r²SCAN+rVV10 with HSE06 band edges run on rhombohedral KLaO₂(101̄4)/kesterite Cu₂ZnSnS₄(001) interface finished: valence band offset Ev(KLaO₂) − Ev(Cu₂ZnSnS₄) = -1.81 eV, conduction band offset Ec(KLaO₂) − Ec(Cu₂ZnSnS₄) = 1.99 eV
r²SCAN+rVV10 run on Sn(100)/Ca-ended CaSnO₃(010) (orthorhombic perovskite type) interface finished: interfacial distance = 2.63 angstrom
r2SCAN meta-GGA run on La₂ZrO₅ (Pnma, orthorhombic) finished: V/N = 15.7 A^3/atom
r2SCAN meta-GGA run on Cd/Si(100) contact finished: interfacial energy per unit area (γ_int) = 0.853 J/m2
r2SCAN meta-GGA run on Zr₆N₅ (C2/m, monoclinic) finished: V/N = 13.2 A^3/atom
r2SCAN meta-GGA run on HfSb (P2₁3, cubic) finished: net magnetic moment μ = 0.00 μ_B/atom
r²SCAN+rVV10 run on C2/m SrBi2O4(100) on I41/amd TiO2(101) finished: W_sep = 0.571 J/m2, shortest distance across the interface = 1.87 angstrom, interface dipole = -2.23 eV
r²SCAN+rVV10 run on fcc Pt(100)/tetragonal AgAlSe₂(110) interface finished: shortest distance across the interface = 2.41 angstrom, interface dipole = 1.20 eV